Computed values

Task: estimate the r²SCAN result for Zr2TiPd (space group P4/mmm).
Answer: ε1 at 633 nm -7.2 and dielectric loss factor ε″ at 633 nm wavelength 21

Q: What does r2SCAN+rVV10 give for BaSn2Sb2 (space group I4/mmm)?
A: The dNN(Sn–Sn) is 2.94 Å, the minimum tin–antimony bond distance d_min is 3.05 Å and the minimum barium–tin bond distance d_min is 3.45 Å.